First-principles data

orthorhombic Bi3B5O12 [Pnma], vacancy on the B sublattice, crystallographic site 8d, x/a = 0.13, y/b = 0.6, z/c = 0.23
functional: HSE06
charge-state transition level (+1/0) referenced to the VBM: 1.13 eV
charge-state transition level (+1/0) under the CBM: 3.56 eV
charge-state transition level (0/-1) referenced to the VBM: 1.30 eV
charge-state transition level (0/-1) under the CBM: 3.39 eV
charge-state transition level (-1/-3) referenced to the VBM: 1.60 eV
charge-state transition level (-1/-3) under the CBM: 3.10 eV

orthorhombic SrZrO3 [Pnma], vacancy on the O sublattice, 4c (0.48, 0.25, 0.57)
functional: HSE06
remark: further charges may be stable
charge-state transition level (+2/+1) referenced to the VBM: 3.60 eV
charge-state transition level (+2/+1) under the CBM: 1.71 eV
charge-state transition level (+1/0) referenced to the VBM: 4.50 eV
charge-state transition level (+1/0) under the CBM: 0.81 eV

monoclinic Bi6MgO8(SO4)2 [C2], native Mg interstitial
functional: r²SCAN with HSE06 band edges
remark: further charges may be stable
charge-state transition level (+2/0) referenced to the VBM: 2.96 eV
charge-state transition level (+2/0) under the CBM: 1.35 eV

monoclinic Ag2Al2TeS3 [C2], Te-on-S antisite, 4c (0.25, 0.29, 0.7)
functional: DD-RSH-CAM
charge-state transition level (+1/0) referenced to the VBM: 0.53 eV
charge-state transition level (+1/0) under the CBM: 2.58 eV

tetragonal NdBi2O4I [P4/mmm], vacancy on the I sublattice
functional: r²SCAN with HSE06 band edges
remark: 4f levels left out
charge-state transition level (+1/0) referenced to the VBM: 2.04 eV
charge-state transition level (+1/0) under the CBM: 0.00 eV

15R-SiC [R3m], interstitial Li atom
functional: r²SCAN with HSE06 band edges
charge-state transition level (+1/0) referenced to the VBM: 2.81 eV
charge-state transition level (+1/0) under the CBM: 0.05 eV

beta-Ga2O3 [C2/m], Be on Ga's site next to a vacancy of Ga
functional: PBE0
remark: Be_Ga–v_Ga(0) can rearrange into a lower defect; Be_Ga–v_Ga can rearrange into a lower defect
charge-state transition level (0/-2) referenced to the VBM: 2.08 eV

Mg6TiO8 [Fm-3m], Tm on Mg's site
functional: r²SCAN with HSE06 band edges
remark: 4f levels left out
charge-state transition level (+1/0) referenced to the VBM: 4.60 eV
charge-state transition level (+1/0) under the CBM: 0.87 eV